DFT results

Formula & Space group & Case & Functional & Remark & Result & lab value \\
\hline
indium sesquioxide (In$_{2}$O$_{3}$) & R3m & neutral Va$_\text{O}$ defect (site 2 of 3), 35-atom supercell, O-rich conditions & MACE-MPA-0+D3(BJ) (machine-learned potential) & - & ΔE$_{f}$ 3.6 eV & - \\
Sc2V & P-6m2 & - & GGA-PBE & doubtful: it includes the strain energy of another functional's geometry & enthalpy of formation 0.2 eV atom⁻¹ & - \\
GeSi$_{2}$N$_{4}$ & Pm & neutral Va$_\text{N}$ defect (site 2 of 8), 28-atom supercell & PBE+D3(BJ) & doubtful: the moment doesn't fit the electron count, so bands are partly filled on this k-mesh & calculated largest energy gap near the Fermi level 1.308 eV; calculated energy of the lowest unoccupied state relative to the highest occupied state 0.000 eV & - \\
(100)-oriented anti-K2NiF4-type Ca$_{4}$As$_{2}$O surface & - & 11.2 Å slab & HSE & - & electron affinity χ 2.7 eV & - \\
FeTeS & Pmn21 & - & LDA & doubtful: it includes the strain energy of another functional's geometry & FeTe$_{2}$–FeS$_{2}$ mixing energy (Pnnm endmembers as reference) 103.9 meV atom⁻¹ & - \\
Pt2GeSi & Pmc21 & (010) surface, 6.1 Å film & GGA-PBE & - & surface energy 1.6 J/m2 & - \\
NbTaK$_{2}$O$_{6}$ & R3m & Hf$_\text{Nb}$ defect, on 1 of 4 sublattice sites & SevenNet-0+D3(BJ) (machine-learned potential) & - & ΔE$_{sub}$ -1.5 eV & - \\
Al$_{3}$In$_{2}$As$_{4}$Sb & R3m & - & GGA-PBEsol & - & compression modulus 61 GPa & - \\
(0001)-oriented beta-tungsten silicide surface & - & 4.4 Å slab & GGA-PBE & - & vacuum work function 4.5 eV & WSi2 (I4/mmm): work function = 4.7 eV (300 K) \\
NbTaCN & P3m1 & neutral Va$_\text{Nb}$ defect, 36-atom host supercell, chemical potentials taken from the elemental phases & PET-OMAD-S (machine-learned potential) & - & ΔE$_{f}$ 4.8 eV & - \\
NiCoTi$_{2}$Si$_{8}$ & Cmmm & neutral Si$_\text{Ti}$ defect, 24-atom host supercell, chemical potentials taken from the elemental phases & r²SCAN & - & ΔE$_{f}$ 3.9 eV & - \\
GeSi$_{3}$ & R3m & As$_\text{Ge}$ defect, +4.5% biaxial strain in the (0001) plane (cubic {111}), 12.5% As substitution & LDA & - & calculated energy of the lowest unoccupied state relative to the highest occupied state 0.000 eV & - \\
TiHfSrBaO$_{6}$ & Pmmm & - & r²SCAN & - & average distance between Hf and its 6 nearest neighbours 2.063 Å & - \\
LaMn2Si2 & I4/mmm & (101) surface, 11.3 Å film & revPBE & - & magnetic moment per atom 0.9 μB/atom & - \\
W2Mo & I4/mmm & (001) surface, 9.4 Å film & GGA-PBEsol & - & surface energy 4.3 J/m2 & - \\
europium titanium oxide (EuTiO$_{3}$) & I4/mcm & - & PBEsol+U & - & maximum local spin moment 6.655 μ_B & - \\